Simulation summary

formula; space group; case; method; remark; calculated band gap [eV]
PbGe7SeTe7; Cm; -1.5% uniaxial strain along [100]; HSE06; -; 0.69
COSe; R3m; lattice parameters set to COS values; r2SCAN+rVV10; -; 3.88
La4CoBiSb; Amm2; +3% uniaxial strain along [100]; AM05; -; 0.00
LiF₂H; R3̄m; biaxial ε_∥ = +1.5%, (112̄0) plane; PBEsol; -; 7.97
CdCoF₅; Immm; ferromagnetic (110) planes stacked antiferromagnetically; PBEsol; -; 0.17
Rb₂Au₂HfTe₄; C2/m; -; r2SCAN; -; 0.00
CoNi3Al4; Pmmm; -; LAK; -; 0.00
Fe₂CoNiB₄; Cm; -; PBEsol; doubtful: it relaxed to a cell whose proportions differ from the given one's by over 8%; 0.00
CsHfSb; P4/nmm; -; LDA; -; 0.00
Ag4Cl2IBr; Fmm2; -; MVS; -; 2.14
Rb₃TaCO₈; Cm; -; DD-r2SCANH; -; 8.39
YTa7O19; P-6c2; +0.5% biaxial strain in the (0001) plane; PBEsol; -; 3.31
InAl₅P₃Sb₃; P3m1; biaxial ε_∥ = +1.6%, (0001) plane; HSE06; -; 0.27
CdAuF₅; P1̄; (001)-plane biaxial strain: -2.25%, cell clamped out of plane; r2SCAN; -; 2.50
Cs2KYBr6; Fm-3m; +3.6% biaxial strain in the (001) plane, other dimensions held; r2SCAN; -; 4.87
RuCu₃Al₆; P3m1; [11̄00]–[0001] shear strain: +2.4%; HSE06; -; 0.00